First-principles data

Mn3Co (space group P-1, triclinic) by r2SCAN meta-GGA → maximum sphere-projected spin moment 3.60 μB
BaInIO6 (space group P312, trigonal) by r2SCAN meta-GGA → electric field gradient V_zz at O 14.0 ×10²¹ V/m², oxygen electric field gradient (EFG) asymmetry parameter 0.35, magnitude of the O quadrupole coupling constant 8.64 MHz, highest-frequency O NQR line 2.53 MHz
NbO2F (space group Ima2, orthorhombic) by r2SCAN meta-GGA → D_calc 3.99 g/cm³; vs measured: NbO2F (Pm-3m): density = 4 g/cm³
Gd4Se3S4 (space group C2/m, monoclinic) by r2SCAN+rVV10 → maximum sphere-projected spin moment 6.96 μB, stabilization energy of the best altermagnetic state over the best competing magnetic state -1.1 meV per magnetic atom
Pb2SnSe3 (space group Immm, orthorhombic) by r2SCAN shifted to the HSE06 gap + spin-orbit coupling → refractive index n (λ → ∞) 5.77, electronic dielectric constant 33.3, n at 589 nm 5.10, zero-frequency electronic birefringence Δn(0) 0.088, birefringence at 589 nm 0.610, photon energy at which the direct absorption coefficient reaches 1 μm⁻¹ 0.30 eV
CsBi(CO3)2 (space group C2/c, monoclinic) by r2SCAN meta-GGA → hole effective mass along a direction 18° from [10−1] 6.8 mₑ, hole effective mass along a direction 4° from [101] 12 mₑ, hole mass along the b-axis 25 mₑ
ZrSn3 (space group Cmcm) by r2SCAN meta-GGA → 450 nm reflectance 59 %, 550 nm reflectance 61 %, 633 nm reflectance 62 %, 650 nm reflectance 62 %
Pd3Ag (space group Pm-3m) by r2SCAN meta-GGA → electric field gradient V_zz at Pd 2.42 ×10²¹ V/m², palladium electric field gradient (EFG) asymmetry parameter 0.00, magnitude of the Pd quadrupole coupling constant 38.6 MHz, highest-frequency Pd NQR line 11.6 MHz, electric field gradient V_zz at Ag 0.00 ×10²¹ V/m²